| Compound | Symmetry | System | Theory | Theoretical largest gap near E_F [eV] | Theoretical highest occupied to lowest unoccupied eigenvalue gap [eV] |
|---|---|---|---|---|---|
| tetragonal ZnSiSb2 | I-42d | P(Sb), substitution level 1/32 | r²SCAN | 0.728 | 0.728 |